Computed values

Q: What does PBEsol ΔSCF on r²SCAN+rVV10 geometries give for an I atom (bonded to Hf of the surface; accepting an H bond from O) of reacted HfI4 (split into HfI3 (on Hf and O) and I (on Hf)) on hydroxylated (-111) surface of monoclinic HfO2 with 2.3 terminal and 2.3 bridging OH groups per nm² (coverage 0.76 × 10¹⁴ cm⁻²) (remark: its lab check passed, but had no case like this; other products may be lower)?
A: The I 3d5/2 binding energy (referenced to the vacuum level of the adsorbate-free surface, calibrated to one measured line) is 623.50 eV.

Q: What does rev-vdW-DF2 give for atomic C adsorbed on Ru(0001) precovered with 5.9 N per nm² (1.02 nm² cell)?
A: The Bader charge on the adsorbate (net) is -0.54 e, the ΔΦ_ads is 0.11 eV and the highest-frequency harmonic mode of the adsorbate is 628 1/cm.

Q: What does r²SCAN+rVV10 give for the etch step (*Si)2SiCl2 → the surface without it + SiCl2(g) (SiCl2 leaving; once the site has reacted with 1 HCl) on Si(100)-(2×1), with one Cl on each dimer atom (1.18 nm² cell) (remark: this method missed its lab check on desorption; includes the strain of a crowded layer)?
A: The ΔE_r for forming the separated products is 2.86 eV and the desorption energy (E_des) of the gas-phase product is 0.59 eV.

Q: What does RPBE-D3//r²SCAN+rVV10 give for AlCl3 adsorbed on bare C(100)-(2×1), symmetric-dimer reconstruction (adsorbed as the whole molecule, 0.99 per square nanometre) (remark: the same calculation in r2SCAN+rVV10 missed its lab check; partly dissociated, with a bond stretched by over 18%; counts from the monomer, though the vapour can be largely dimers)?
A: The electronic adsorption energy ΔE_ads, exothermic negative is -1.99 eV.

Task: estimate the transition-state theory with Eckart tunneling on PW6B95-D3(BJ)//ωB97X-D3(BJ) result for the abstraction reaction PtF6 + CH3 → PtF5 + CH3F in the gas phase (remark: not checked against measurements; spin-contaminated; part of the path wasn't followed, so the barrier may be higher; overstated, as the saddle lies below the reactants; the pair may be trapped as a complex; strong spin-orbit coupling is left out).
Answer: base-10 logarithm of the limiting high-pressure rate constant k_∞ in cm³ molecule⁻¹ s⁻¹ at 100 °C -9.2, base-10 logarithm of the limiting high-pressure rate constant k_∞ in cm³ molecule⁻¹ s⁻¹ at 200 °C -9.2, base-10 logarithm of the limiting high-pressure rate constant k_∞ in cm³ molecule⁻¹ s⁻¹ at 300 °C -9.1 and base-10 logarithm of the limiting high-pressure rate constant k_∞ in cm³ molecule⁻¹ s⁻¹ at 400 °C -9.1

Q: What does DD-r²SCAN give for a fluorine dopant on a nitrogen site adjacent to a lithium dopant on a gallium site in GaN (lowest-energy configuration for each charge state) (remark: not checked against measurements)?
A: The (0/+1) charge transition level above the VBM is 0.59 eV, the rate of change with pressure of E_T − E_V for the (+1/0) level is -12 meV/GPa and the rate of change with pressure of E_C − E_T for the (+1/0) level is 49 meV/GPa.

Q: What does ωB97M-V//ωB97X-D3(BJ) give for the gas-phase dissociation 1,3,5-C6H3F3⁻ → C6H3F2⁻ (SMILES Fc1c[c]cc(F)c1) + F (parent molecule: 1,3,5-trifluorobenzene) (remark: not checked against measurements; the ion is at best metastable)?
A: The 0 K dissociation energy is 3.22 eV.

Task: estimate the r²SCAN+rVV10 result for CF2 adsorption on AlN(0001) covered by NH2 on 0.75 and NH3 on 0.25 of the top Al atoms (adsorbed as the whole molecule, 1.00 per square nanometre) (remark: not checked against measurements; the slab has an unscreened polarization field; at best metastable, as a reacted form is lower in r2SCAN+rVV10).
Answer: electronic adsorption energy ΔE_ads, exothermic negative -0.30 eV

Q: What does HSE06-D3(BJ)//r²SCAN+rVV10 give for the reaction SiHCl3(g) → SiHCl2* + Cl* (dissociative adsorption; the two halves go to facing atoms of two dimer rows) at whichever two nearby dimer atoms give the lowest path (bare Ge and bare Ge) on clean Ge(001)-(2×1) under +1.5% biaxial strain (surface cell area 2.64 nm²) (remark: r2SCAN+rVV10 missed its lab check on barriers)?
A: The activation barrier relative to the adsorbed state is 0.06 eV, the transition state energy with respect to the isolated reactants is -0.62 eV, the reverse barrier height E_b,rev is 0.81 eV and the overall energy barrier (largest rise from any state to a later one) is 0.06 eV.

Task: estimate the ωB97X-D3(BJ) result for gaseous OsMe3 (name: trimethylosmium).
Answer: Os–C interatomic distance (central atom to ligand) 2.013 Å and θ_C-Os-C 111 deg

Q: What does LAK + Landauer transport give for the Ru-doped Σ5 (210)[001] symmetric tilt grain boundary in bcc Mo (solute in place of Mo, solute density per area 1.13 nm⁻²) (remark: the same calculation in r2SCAN missed its lab check on pure metals' clean boundaries; may not be converged)?
A: The ΔRA relative to the clean boundary is -0.012 fΩ m², the ASR (area-specific resistance) is 0.980 fΩ m², the R̄ is 53.3 % and the areal Landauer conductance is 0.5444 ×10¹⁵ S/m².

Task: estimate the ωB97M-V/SMD//B3LYP-D4 result for V–O bond cleavage in VO(OH)2-OVO(OH)2 (a cluster model of V2O5) by HF2⁻ in aqueous solution (3 additional explicit H₂O, etchant at 1 mol L⁻¹, path starting with binding of the new group at the metal center) (remark: this method missed its lab check; includes the metal's uptake of water; the metal may hold too few waters; forms with a further bridge, which can be much lower, were left out).
Answer: Gibbs free energy of the reactant complex relative to the separated reactants at 25 °C 15.4 kJ/mol, G_rel of the V–F bond-forming, H-transfer transition state TS1 (25 °C, zero at separated reactants) 42.6 kJ/mol, Gibbs free energy of the first intermediate (bond intact, new non-water ligand on the metal) relative to the separated reactants at 25 °C -1.6 kJ/mol, ΔG(TS2, V–F formation + H transfer) vs. separated reactants at 25 °C 15.2 kJ/mol, relative free energy of the bond-intact second intermediate bearing a new non-aqua ligand on the metal (25 °C, sum of isolated reactants set to zero) 10.3 kJ/mol and relative Gibbs energy of TS3 (V-O scission, 25 °C, separated reactants = 0) 17.5 kJ/mol

Q: What does r²SCAN+rVV10 give for one Al atom on free-standing monolayer 1T-HfSe2 with two Se vacancies, one in each face and as close as they can be (at the transition state for passing through) (remark: the spin state depends on the k-mesh)?
A: The Hirshfeld spin moment of Al is 0.16 μ_B and the total magnetic moment is 3 μ_B.

Q: What does rev-vdW-DF2//r²SCAN+rVV10 give for GaMe3 adsorbed on hydroxylated bixbyite In2O3(111), with 3.4 bridging OH per nm² (adsorbed as the whole molecule, 0.56 per square nanometre) (remark: not checked against measurements; at best metastable, as a reacted form is lower in r2SCAN+rVV10)?
A: The electronic adsorption energy ΔE_ads, exothermic negative is -1.14 eV.

Task: estimate the r²SCAN + a Boltzmann size-effect model result for Cu2As [P4/nmm] ((001) top surface, current in that plane and perpendicular to [100], single crystal with fully diffuse surfaces) (remark: not checked against measurements; its bulk resistivity comes from a calculation that missed its lab check).
Answer: electrical resistivity as a 5 nm thin film at 295 K 18.8 uOhm cm, electrical resistivity as a 10 nm thin film at 295 K 15.6 uOhm cm and electrical resistivity as a 20 nm thin film at 295 K 13.8 uOhm cm

Q: What does ωB97M-V/SMD//B3LYP-D4 with no outer waters give for the uncharged aqueous species [Si(C2H2O3)(OH)2(H2O)] (trigonal bipyramidal, singlet, ligand bound by 1 alcohol O and 1 carboxyl O; ligand, in any protonation state: glycolate)?
A: The partial charge on Si from IAO population analysis is 1.90 e, the intrinsic atomic orbital charge on the glycolate ligand is -1.15 e, the mean IAO partial charge on the OH ligands is -0.49 e, the aqua ligand charge (IAO) is 0.23 e and the intrinsic atomic orbital (IAO) charge of the most positive hydrogen is 0.455 e.

Task: estimate the a collision-limit estimate on ωB97M(2)//PBE0-D3(BJ) result for the gas-phase reaction SnCl3(NH2) → SnCl2(NH2) + Cl (remark: not checked against measurements).
Answer: log10 of the upper limit to the high-pressure-limit rate constant (s⁻¹) at 200 °C -22.4, log10 of the upper limit to the high-pressure-limit rate constant (s⁻¹) at 300 °C -15.6 and log10 of the upper limit to the high-pressure-limit rate constant (s⁻¹) at 400 °C -10.7

Q: What does RPBE + a Boltzmann size-effect model give for L10 AuCu (single-crystalline, (110) top surface, I ∥ [001], specularity parameter p = 0 at all surfaces) (remark: not checked against measurements; its bulk resistivity comes from a calculation that missed its lab check; the lattice has imaginary phonons at 295 K in one or more functionals)?
A: The electrical resistivity as a 5 nm thin film at 295 K is 9.54 uOhm cm, the electrical resistivity as a 10 nm thin film at 295 K is 7.05 uOhm cm and the electrical resistivity as a 20 nm thin film at 295 K is 5.50 uOhm cm.

Task: estimate the ωB97X-D3(BJ) result for gaseous RhF4⁻ (triplet, anion of: rhodium tetrafluoride).
Answer: charge on the Rh atom from Hirshfeld population analysis (HPA) 0.55 e, Hirshfeld atomic charge of each F -0.39 e, spin population (Hirshfeld) of the rhodium atom 1.65 and Hirshfeld spin on each F 0.09

Task: estimate the DFT (PBEsol) result for gadolinium-doped zinc blende Ga0.75Sc0.25N, 4.17 at.% on the cation sublattice (stress-free, Ga34Sc12Gd2N48 SQS supercell, one configuration) (remark: not checked against measurements).
Answer: E − E_wz 58.0 meV per formula unit

Task: estimate the r²SCAN ΔSCF on r²SCAN+rVV10 geometries result for a Cl atom (in Cl3Ge; bonded to Ge) of reacted GeCl4 (split into Cl3Ge (on Al and Ni) and Cl (on Al and Ni)) on pristine NiAl(110) (coverage 1.08 × 10¹⁴ cm⁻²) (remark: not checked against measurements; other products may be lower).
Answer: ΔE_B(Cl 2p3/2) relative to Ge-bonded Cl in GeCl4 gas with the surface's pre-adsorption work function added -3.01 eV, ΔBE_initial(Cl 2p3/2) vs. Cl bonded to Ge in GeCl4(g), with Φ of the adsorbate-free surface added -0.63 eV and Cl 2p3/2 BE shift due to final-state effects, referenced to Cl bound to Ge in GeCl4 vapor (WF of the adsorbate-free surface added to the BE) -2.38 eV

Q: What does r²SCAN ΔSCF on r²SCAN+rVV10 geometries give for a C atom (in CO; bonded to O, and to N of the surface) of reacted CO (turned into CNO (with N from the slab, on Ta)) on distorted, bare (100) slab of cubic TaN (coverage 0.65 × 10¹⁴ cm⁻²) (remark: its lab check passed, but had no case like this; the thin slab distorts; the surface is metastable, as it has a lower form; includes a rearrangement of the slab; the slab is probably too thin, so it may be 0.4 eV off; other products may be lower)?
A: The E_B(C 1s) (E_F = 0, calibrated to one experimental line) is 287.71 eV.

Q: What does hybrid DFT (HSE06) give for a Si dangling bond (backed by two O and one Si) near the interface of SiO2 on Si(001) (model 2) (0.9 Å into the amorphous SiO2 from interface 1) (remark: one site in one model; the defect moves or rebonds away from this site)?
A: The integrated spin density in charge state +1 is 0.00 μ_B, the Si–O bond length, the shortest bond of the Si atom, in charge state +1 is 1.628 Å and the Q(Si) from IAO analysis, charge state +1 is 1.48 e.

Q: What does r²SCAN with HSE06 band edges give for a nickel dopant on a tantalum site in orthorhombic Ta3N5 (Wyckoff position 8f, coordinated by 6 N at 2.09 Å on average, μ_Ni − μ_Ni(element) = 0 eV and μ_Ta − μ_Ta(element) = -1.68 eV) (remark: not checked against measurements)?
A: The energy of formation for net charge -1 with the electron chemical potential at the VBM is 6.37 eV, the energy of formation for net charge -2 with the electron chemical potential at the VBM is 7.48 eV, the energy of formation for net charge -3 with the electron chemical potential at the VBM is 8.86 eV, the energy of formation for net charge -4 with the electron chemical potential at the VBM is 11.77 eV and the midgap formation energy is 5.21 eV.